Calculated properties

- C2O4Pt (P21/c, #14): CAM-B3LYP strong-absorption onset (α = 10 μm⁻¹) 6.163 eV, reflectance at 589 nm 8.015 %, index of refraction n for 589 nm light 1.790, k (589 nm) 0.000, index of refraction n for 193 nm light 2.522, k (193 nm) 0.815
- ordered In0.6Al0.4Sb0.6As0.4 (Cm, #8): DFT (PBEsol) strong-absorption onset (α = 10 μm⁻¹) 1.562 eV, reflectance at 589 nm 42.67 %, index of refraction n for 589 nm light 4.199, k (589 nm) 1.505, index of refraction n for 193 nm light 0.793, k (193 nm) 2.152
- ordered AuTe0.25Se0.25S1.5 (P1, #1): DFT (PBEsol) strong-absorption onset (α = 10 μm⁻¹) 1.155 eV, reflectance at 589 nm 41.65 %, index of refraction n for 589 nm light 3.619, k (589 nm) 1.863, index of refraction n for 193 nm light 1.747, k (193 nm) 1.785
- O6SnSr2Zr (P4/mmm, #123): HSE06 hybrid DFT strong-absorption onset (α = 10 μm⁻¹) 6.158 eV, reflectance at 589 nm 9.769 %, index of refraction n for 589 nm light 1.909, k (589 nm) 0.000, index of refraction n for 193 nm light 2.474, k (193 nm) 0.263
- ordered In0.6Al0.4P0.2Sb0.8 (C2, #5): HSE06 hybrid DFT strong-absorption onset (α = 10 μm⁻¹) 2.102 eV, reflectance at 589 nm 40.36 %, index of refraction n for 589 nm light 4.430, k (589 nm) 0.474, index of refraction n for 193 nm light 0.973, k (193 nm) 2.412
- Ca2Ga2O5 (Ima2, #46), +1.2% strain applied along the [010] axis: r2SCAN meta-GGA strong-absorption onset (α = 10 μm⁻¹) 4.881 eV, reflectance at 589 nm 10.14 %, index of refraction n for 589 nm light 1.935, k (589 nm) 0.000, index of refraction n for 193 nm light 2.348, k (193 nm) 0.422
- N2O2Pt (R-3m, #166), under uniaxial strain of +2.4% in the [1-100] direction, other dimensions fixed: rev-vdW-DF2 strong-absorption onset (α = 10 μm⁻¹) 2.061 eV, reflectance at 589 nm 30.60 %, index of refraction n for 589 nm light 3.355, k (589 nm) 0.611, index of refraction n for 193 nm light 1.496, k (193 nm) 0.778
- CuFSSr (P4/nmm, #129), under uniaxial strain of -3.6% in the [001] direction, other dimensions fixed: HSE06 hybrid DFT strong-absorption onset (α = 10 μm⁻¹) 3.846 eV, reflectance at 589 nm 14.43 %, index of refraction n for 589 nm light 2.225, k (589 nm) 0.000, index of refraction n for 193 nm light 2.300, k (193 nm) 1.139